Calculations on cubic BaSeO4 (F-43m, no. 216) (pressurized to 7.5 GPa) with DFT-PBEsol yield a cell parameter a of 7.287 Å, a crystallographic density D_x of 4.812 g/cc, an average nearest-neighbour interatomic distance of 1.873 Å, a shortest Ba–X distance (X in the first shell) of 3.010 Å, a longest Ba–neighbour distance in the first coordination sphere of 3.010 Å and a volumetric change of -11.21 %.
Calculations on rhombohedral InB6P2Sb5 (R3m, no. 160) with DFT (LDA) yield a DOS near E_F (about ±0.4 eV) of 0.160 states/eV per atom.
With HSE06@PBE, we obtain for tetragonal Cs2TaNbO6 (P4/mmm, no. 123) a computed minimum direct energy gap of 3.115 eV.
Calculations on Sn3Ge4Si3 (Cm) with PET-MAD-S 1.6 (machine-learned potential) yield a cell volume per atom of 25.5 Å³/atom.
With DFT-PBE, we obtain for an atomically thin sheet of HfPtS2Te2 (uniaxial strain of +0.75% parallel to the shortest primitive vector) a cell parameter a of 3.752 Å, a unit-cell parameter b of 6.262 Å, an average nearest-neighbour interatomic distance of 2.571 Å, a thickness between the outermost atoms of 3.771 Å, a shortest Hf–X distance (X in the first shell) of 2.542 Å and a longest Hf–neighbour distance in the first coordination sphere of 2.542 Å.
Calculations on monoclinic Zn2Ge2AsP3 (C2, no. 5) (pressurized to 4.5 GPa) with MACE-MPA-0 (machine-learned potential) yield a cell volume per atom of 20.1 Å³/atom.
With PBE0, we obtain for monoclinic ordered Sc0.75In0.25N (C2/m, no. 12) (C2/m chemical order, 38% hetero-pairs) a computed E_g of 2.62 eV.
With DFT-PBE, we obtain for hexagonal ZnCuSi (P-62m, no. 189) a DOS near E_F (about ±0.2 eV) of 0.396 states/eV per atom.
Calculations on TaNbO5 (Pmn21) (-3% biaxial strain in the (001) plane) with SevenNet-0 (machine-learned potential) yield an E_strain of 22.06 meV atom⁻¹ and a mean in-plane stress (negative in compression) of -8.198 GPa.
With DFT-PBEsol, we obtain for TlInV2O6 (R-3) (R-3 order with 0% unlike pairs) (remark: doubtful) a cell parameter a of 5.853 Å.
With MACE-MPA-0 (machine-learned potential), we obtain for hexagonal ordered Mg0.75Zn0.25Se (P-6m2, no. 187) a bulk modulus K of 48 GPa.
In the lab, BP (F-43m) shows a shear modulus of 136 GPa and a Young's modulus of 324 GPa. With rev-vdW-DF2, we obtain for BP (P-6m2) a Hill-averaged shear modulus G_H of 46.97 GPa, a Hill-averaged Young's modulus of 115.4 GPa, a C11 of 405.7 GPa, a C12 of 110.4 GPa and a C13 of -1.14 GPa.